DFT results

Formula	Space group	Functional	Remark	Result
triclinic SiCO₄	P1, no. 1	r2SCAN	-	formation energy -1.91 eV/atom
monoclinic AuSbO₄	C2/c, no. 15	PET-OMAD-S (machine-learned potential)	without LO-TO splitting	highest zone-center phonon 673 cm-1